DFT results

[LDA] TaMoS₄ (space group Pm), two-dimensional crystal, 2 monolayers: work function = 6.24 eV
[PBEsol] PtCu2 (space group P21/m), (100) surface, 8.9 Å film: computed band gap = 0.00 eV
[LDA] AuCdSn8 (space group C222), (010) surface, 5.9 Å film: work function = 4.02 eV
[PET-OMAD-S (machine-learned potential)] CdSnSb₂ (space group R3m), aluminum dopant on a tin site, 1 out of 7: substitution energy = -0.04 eV